crystal; method; shortest Ba-O distance to the leaving ligand in the reactant [Å]; longest Ba-O distance to the leaving ligand in the reactant [Å]; total Wiberg-Mayer bond order to the leaving ligand; Bader charge on the leaving ligand in the reactant [e]; electronic dissociation energy to unrelaxed fragments [kJ/mol]
gas-phase reaction Ba(OAc)2 → Ba(OAc) + OAc; PBE0-D3(BJ); 2.576; 2.587; 0.25; -0.85; 529